## Zr3NiO in Cmcm, +0.5% uniaxial strain along [100]
PBEsol+DMFT results
calculated band gap: 0.00 eV

## CoFeNiV in Pmmm, No. 47, lattice parameters set to VRuCoNi values
PBEsol results
remark: doubtful
calculated band gap: 0.00 eV